Calculated properties

We ran HSE06 on r2SCAN geometries on an In atom (bonded to 6 O; 3.65 Å from the defect) at an O vacancy (charge 0; the missing O was bonded to 3 In and 1 Ga; nearest metals Ga at 1.6 Å, In at 2.0 Å, In at 2.3 Å, In at 2.7 Å and Ga at 3.4 Å) in amorphous In-Ga oxide (In:Ga = 3:1) (remark: such values missed their lab check, which had only other elements; a learned potential made the glass; it may ionize in a larger cell) and found that its ¹¹⁵In quadrupolar coupling constant C_Q is -188 MHz.

When hydroxylated bixbyite Y2O3(111), with 3.1 bridging OH per nm², after adsorbing 2.1 HCl per nm² (1.94 nm² cell) is calculated with r2SCAN+rVV10 (remark: a rebuilt layer, which a real surface needn't reach), the average Bader charge, before surface modification, on surface Y atoms that receive 1 added Cl is 2.22 e, the mean net atomic charge (Bader) after modification, surface Y with 1 added Cl neighbors is 2.23 e, the initial mean bond distance to back-bonded O neighbours, intact bonds, for surface Y that takes up 1 added Cl is 2.329 Å and the mean bond distance from surface Y carrying 1 added Cl to its back-bonded O neighbours, intact bonds, after modification is 2.329 Å.

We ran harmonic transition-state theory on r2SCAN+rVV10//rev-vdW-DF2 on the reaction NiH(tmeda)Cl* + H* → Ni(tmeda)Cl* + H2* on Al-terminated Ni2Al3(10-11) (tmeda: tetramethylethylenediamine) (remark: the same calculation in rev-vdW-DF2 missed its lab check on barriers) and found that its log10 of the forward rate coefficient in s⁻¹ per surface site at 200 °C, for unit coverages of the reactants is -1.9, its log10 of the forward rate coefficient in s⁻¹ per surface site at 300 °C, for unit coverages of the reactants is 0.8, its log10 of the forward rate coefficient in s⁻¹ per surface site at 400 °C, for unit coverages of the reactants is 2.7 and its log10 of the reverse rate constant in s⁻¹ at 300 °C, per site at unit coverages is 5.6.

When a random distribution of silicon vacancies in hexagonal vanadium disilicide (VSi2) (P6222) (defect site fraction 3.2/100 overall, 5% on Si sites, spin-polarized with FM initial guess) is calculated with r2SCAN on PBEsol geometries (remark: this functional tends to overestimate metals' moments), the DOS at E_F is 0.44 states/(eV atom).